| Crystal | Symmetry | Case | Theory | Calculated E<sub>g</sub> [eV] |
|---|---|---|---|---|
| Ti<sub>4</sub>CrPd<sub>3</sub> (110) | P4/mmm | film thickness 10.3 Å | GAM | 0.00 |